scalar-relativistic r2SCAN run on beryllium–nickel neutral-atom pair in isolation, lowest electronic state found, positive if the Ni end is positive finished: dipole moment μ at an interatomic distance of 0.35 Å = -0.82 D, dipole moment μ at an interatomic distance of 0.4 Å = -1.07 D, dipole moment μ at an interatomic distance of 0.45 Å = -1.34 D, dipole moment μ at an interatomic distance of 0.5 Å = -1.62 D, dipole moment μ at an interatomic distance of 0.6 Å = -2.11 D, dipole moment μ at an interatomic distance of 0.7 Å = -4.66 D
LAK on r2SCAN geometries run on a-InGaZnO4, Ga atom (bonded to 4 O; 2.67 Å from the defect) at interstitial H (charge -1; as a hydroxyl; nearest metals Zn at 2.3 Å, Ga at 2.4 Å, Zn at 2.6 Å, Ga at 2.7 Å and Zn at 2.7 Å) (remark: such values missed their lab check; a learned potential made the glass; the structure isn't a minimum in HSE06; it may ionize in a larger cell; metals trap two of the electrons, and in HSE06 such forms are almost never as stable as charge +1; includes a lasting rearrangement of the glass) finished: quadrupole interaction constant C_Q of the ⁷¹Ga nucleus = 11.1 MHz
PBEsol + Landauer transport run on Ta at the Σ3 (112) symmetric tilt boundary with a [1-10] tilt axis in fcc copper, substituting for Cu, 3.19 solute atoms per nm² (remark: the same calculation in r2SCAN missed its lab check on pure metals' clean boundaries; may not be converged) finished: solute-induced increase in specific grain boundary resistance = 0.737 fΩ m², specific resistance = 0.841 fΩ m², R̄ = 48.7 %, Landauer G/A = 0.5794 ×10¹⁵ S/m²
optB88-vdW//rev-vdW-DF2 run on CH/RhSi(011) (MnP-type, Si-terminated, axes b < a < c) (remark: the same calculation in rev-vdW-DF2 missed its lab check) finished: formation energy with CH4(g) and H2(g) as reference states = 2.03 eV